amorphous phase of InGaZnO4 (3 K/ps quench), O atom (bonded to 1 In, 1 Ga and 2 Zn; 2.77 Å from the defect) at an O vacancy (charge 0; the missing O was bonded to 3 Ga; nearest metals Ga at 1.7 Å, Ga at 1.9 Å, Ga at 2.4 Å, Ga at 2.8 Å and Zn at 3.3 Å) by HSE06 on r²SCAN geometries (remark: such values missed their lab check; a learned potential made the glass) -> C_Q(¹⁷O) -4.02 MHz